First-principles data

When a free-standing (001) film of 6 cation layers cut from anatase (I41/amd) TiO2 (2×2 cell, with 2 × (O added as a peroxide) on each face per 57 Å² cell) is calculated with r²SCAN+rVV10 (remark: not checked against measurements), the surface energy (mean of both faces, relative to the crystal and free O2 at 0 K) is 1.37 J/m², the energy change from the bare film (per O added as a peroxide, taking up O2, negative if favorable) is 0.014 eV, the magnitude of the difference between its faces' vacuum levels is 0.01 eV and the change in ionisation energy from the bare film (from the bulk band edge, mean of both faces) is 0.63 eV.
When TaNiP in Pnma, No. 62 (lattice constants ordered as b < a < c) is calculated with r2SCAN meta-GGA, the lattice constant a is 6.085 Å, the lattice constant b is 3.558 Å and the lattice constant c is 7.062 Å.
When a freestanding (011)-oriented ZrO2 thin film 8 cation layers thick, cut from the ferroelectric orthorhombic Pca2_1 phase ([001] polar axis, nitrogen replacing surface oxygen, 1 × (2 N for 3 O) per face per 38 Å²) is calculated with HSE06 on r²SCAN+rVV10 geometries (remark: not checked against measurements; it may have no barrier to the lower form; only metastable; the k-mesh can miss a band edge), the electron affinity (from the bulk band edge, polarization's positive face) is 0.86 eV and the electron affinity (from the bulk band edge, polarization's negative face) is 1.90 eV.
When a neutral In atom on Ga's site in clean GaAs(110) surface (1.35 nm² surface cell) is calculated with HSE06-D3(BJ)//r²SCAN+rVV10 (remark: r2SCAN+rVV10 missed its lab check), the segregation energy from the sixth atomic layer to the top atomic layer (negative if favourable) is -0.20 eV, the segregation energy from the sixth atomic layer to the second atomic layer (negative if favourable) is -0.09 eV, the segregation energy from the sixth atomic layer to the third atomic layer (negative if favourable) is -0.02 eV and the segregation energy from the sixth atomic layer to the fourth atomic layer (negative if favourable) is 0.00 eV.
When O-vacancy defect in an a-In-Zn-O film composition of In:Zn = 1:3 (atomic) (average over sites, Fermi energy at the conduction band bottom, with respect to ½O2) is calculated with HISS (remark: a learned potential made the glass; not checked against measurements; some of its traps are shallow in r2SCAN, and may ionise in a larger cell), the formation energy (charge 0) is 3.90 eV.
We ran RPBE//rev-vdW-DF2 on the reaction MoCl5* + H* → MoCl4* + HCl* on Si-terminated hexagonal MoSi2(10-11) (remark: the surface itself rearranges; the saddle is only one stage's, and another may be higher; DFT didn't follow the whole path) and found that its activation barrier from the separately adsorbed reactants is 1.27 eV.
When the reaction [C8H17O3P]H* + Ru(EtCp)2 → [C8H17O3P]Ru(EtCp)* + EtCpH (Ru(EtCp)2 = bis(ethylcyclopentadienyl)ruthenium) at a full inhibitor layer of octylphosphonic acid (bound by OctPO3H2 + OH* → PC8H18O3* + H2O; 0.7 per nm²) on methylated amorphous SiO2 as a model for SiOCH, with 2.8 Si–CH3 nm⁻² and 1.4 OH nm⁻² (1.45 nm² supercell) is calculated with HSE06-D3(BJ)//r²SCAN+rVV10 (remark: not checked against measurements; one patch of a glass that a learned potential made; the separated products may be too high; the slab may have a lower form), the reaction energy (from the separated reactants to the separated products) is 1.95 eV.
When vacancy-mediated Sb diffusion on the Si sublattice in silicon (path: the lowest for long-range travel, charge -1) is calculated with DFT (PBEsol) (remark: a rival form or path lies close; the same calculation in r2SCAN missed its lab check), the lowest principal value of the saddle's elastic dipole less the ground state's orientation average (positive if it expands the crystal) is -11.5 eV, the middle principal value of the saddle's elastic dipole less the ground state's orientation average (positive if it expands the crystal) is 0.0 eV and the highest principal value of the saddle's elastic dipole less the ground state's orientation average (positive if it expands the crystal) is 0.2 eV.
We ran scalar-relativistic LDA on a two-atom system of uncharged Nb and W in free space (lowest-energy state found, classical scattering from the repulsive branch, as a function of c.m. collision energy) (remark: not checked against measurements) and found that its momentum-transfer cross section (at 100 eV) is 4.58 Å², its momentum-transfer cross section (at 300 eV) is 3.16 Å², its momentum-transfer cross section (at 1000 eV) is 1.88 Å² and its momentum-transfer cross section (at 3000 eV) is 1.06 Å².
We ran LAK on r²SCAN geometries on an O atom (bonded to 3 Ga at 1.79 to 2.08 Å) in a-InGaZnO (In:Ga:Zn = 1:4:1) (melt-quench model no. 1, without defects) (remark: such values missed their lab check; a learned potential made the glass) and found that its quadrupole coupling C_Q of ¹⁷O is 4.03 MHz.
When a surface O atom (bonded to H and 2 Hf; donating an H bond to S; 0.1 Å above the adsorbate-free surface's top heavy atom) beside reacted H2S (split into SH (on Hf) and H (on O)) on bare monoclinic-phase HfO2 (001) substrate (adsorbate coverage of 0.95 per nm²) is calculated with PBEsol ΔSCF on r²SCAN+rVV10 geometries (remark: its lab check passed, but had no case like this; the surface is metastable, as it has a lower form; other products may be lower), the core-level O 1s binding energy (from the vacuum level of the adsorbate-free surface, calibrated to one measured line) is 537.41 eV and the core-level O 1s binding-energy shift (relative to the substrate's own line) is 1.22 eV.
When HfCl4 adsorbed on amorphous InGaZnO4 with 6.9×10¹⁴ OH/cm² (1.16 nm² supercell) is calculated with transition-state theory on rev-vdW-DF2//r²SCAN+rVV10 (remark: not checked against measurements; includes a rearrangement of the surface; one patch of a glass that a learned potential made; the adsorbed molecule has a nearly broken bond; the slab has a lower form), the Arrhenius activation energy of molecular desorption (250 °C) is 2.71 eV, the log10 of the rate constant of molecular desorption in s⁻¹ (150 °C) is -13.7, the log10 of the rate constant of molecular desorption in s⁻¹ (250 °C) is -7.5, the log10 of the rate constant of molecular desorption in s⁻¹ (350 °C) is -3.3 and the log10 of the rate constant of molecular desorption in s⁻¹ (450 °C) is -0.3.